Computed values

Task: estimate the LDA result for tetragonal Cs2F4Sr [I4/mmm].
Answer: computed largest eigenvalue gap in the neighborhood of the Fermi level 5.401 eV and computed ε(lowest unoccupied) − ε(highest occupied) 5.401 eV